Computed values

compound & case & method & remark & result \\
\hline
amorphous HfO$_2$ with 6.7 OH per 100 Å² of surface & reaction PH2(tBu) → C4H10P* + H* (by P-H scission, with the H going to the surface's O; PH2(tBu) = (tert-butyl)phosphine), lateral cell area 1.19 nm², under 10 Pa of gas & transition-state theory on HSE06-D3(BJ)//r2SCAN+rVV10 & r2SCAN+rVV10 missed its lab check on sticking probabilities; one patch of a glass that a learned potential made; other bonds change too & E$_a$(from adsorbed state, 250 °C) in the Arrhenius rate law 1.01 eV; log10 of the first-order rate constant for reaction of the adsorbed species, in s⁻¹, at 250 °C 2.5; log10 of the reverse rate constant in s⁻¹ at 250 °C 11.4; log10 of the gross forward rate per site in s⁻¹ at 250 °C, not corrected for the reverse reaction 0.6 \\
amorphous SiO2 with 4.1 OH per nm² & reaction O-H* + Hf(NEtMe)4 → O-Hf(NEtMe)3* + HNEtMe (Hf(NEtMe)4 = tetrakis(ethylmethylamido)hafnium) at a full inhibitor layer of bis(dimethylamino)dimethylsilane (bound by SiMe2(NMe2)2 + H* → SiC4H12N* + C2H7N; 2.1 per nm²), less one molecule per cell,, 1.45 nm² cell, gas at 10 Pa & transition-state theory on rev-vdW-DF2//r2SCAN+rVV10 & not checked against measurements; one patch of a glass that a learned potential made; the reference layer relaxed to a lower form; the slab has a lower form; with estimated vibrations & E$_a$(from adsorbed state, 250 °C) in the Arrhenius rate law 0.34 eV; log10 of the first-order rate constant for reaction of the adsorbed species, in s⁻¹, at 250 °C 10.0; log10 of the reverse rate constant in s⁻¹ at 250 °C 4.8; log10 of the fraction of impinging molecules that react at 250 °C -3.4 \\
amorphous Si3N4 with 4.3 NH2 and 4.3 NH per nm² & reaction [CH2O3S]H* + RuO4 → [CH2O3S]ORuO2(OH)* at a full inhibitor layer of methanesulfonic acid (bound by MeSO3H + NH2* → CH3SO3* + NH3; 3.4 per nm²), 1.16 nm² cell, gas at 10 Pa & transition-state theory on r2SCAN+rVV10 & not checked against measurements; an unconfirmed saddle; its edge-sharing tetrahedra may be unusually reactive; one patch of a glass that a learned potential made; the slab has a lower form; with estimated vibrations & E$_a$(from adsorbed state, 250 °C) in the Arrhenius rate law 1.75 eV; log10(A / s⁻¹) for the reaction from the adsorbed state at 250 °C 11.4; log10 of the first-order rate constant for reaction of the adsorbed species, in s⁻¹, at 250 °C -5.5; log10 of the reverse rate constant in s⁻¹ at 250 °C -6.3; log10 of the fraction of impinging molecules that react at 250 °C -15.9 \\
bare W(110) & reaction [C2H3O2]* + Ru(tmm)(CO)3 → [C2H3O2]Ru(tmm)(CO)2* + CO (Ru(tmm)(CO)3 = tricarbonyl(trimethylenemethane)ruthenium) at a full inhibitor layer of acetic acid (bound by AcOH → C2H3O2* + ½ H2; 7.4 per nm²), 1.48 nm² cell, gas at 10 Pa & transition-state theory on optB88-vdW//r2SCAN+rVV10 & not checked against measurements; an unconfirmed saddle; with estimated vibrations & E$_a$(from adsorbed state, 250 °C) in the Arrhenius rate law 1.42 eV; log10 of the first-order rate constant for reaction of the adsorbed species, in s⁻¹, at 250 °C -3.4; log10 of the reverse rate constant in s⁻¹ at 250 °C 6.2; log10 of the fraction of impinging molecules that react at 250 °C -17.4 \\
clean ruthenium (0001) surface & reaction Ru(tmm)(CO)3 → C7H5O3Ru* + H* (by C-H scission; Ru(tmm)(CO)3 = tricarbonyl(trimethylenemethane)ruthenium) at a full inhibitor layer of trimethylamine (bound by NMe3 → C3H8N* + ½ H2; 3.2 per nm²), less one molecule per cell,, lateral cell area 1.57 nm², under 10 Pa of gas & transition-state theory on optB88-vdW//r2SCAN+rVV10 & not checked against measurements; from a constrained structure, not a true saddle; other bonds change too; the rate leaves out the wait in a deeper state, so may be far too fast; the top may be a constrained point on the way into the layer; with estimated vibrations & E$_a$(from adsorbed state, 250 °C) in the Arrhenius rate law 0.27 eV; log10 of the first-order rate constant for reaction of the adsorbed species, in s⁻¹, at 250 °C 10.3; log10 of the reverse rate constant in s⁻¹ at 250 °C -10.7; log10 of the fraction of impinging molecules that react at 250 °C -0.2 \\
TiN(100) (clean surface) & reaction Hf(NMe2)4 → C8H23HfN4* + H* (by C-H scission, on the surface's metal atoms; Hf(NMe2)4 = tetrakis(dimethylamido)hafnium) at a full inhibitor layer of aniline (bound by aniline → C6H6N* + ½ H2; 4.5 per nm²), lateral cell area 1.78 nm², under 10 Pa of gas & transition-state theory on optB88-vdW//r2SCAN+rVV10 & not checked against measurements; from a constrained structure, not a true saddle; its electronic state is in doubt; with estimated vibrations & E$_a$(from adsorbed state, 250 °C) in the Arrhenius rate law 3.30 eV; log10 of the first-order rate constant for reaction of the adsorbed species, in s⁻¹, at 250 °C -24.0 \\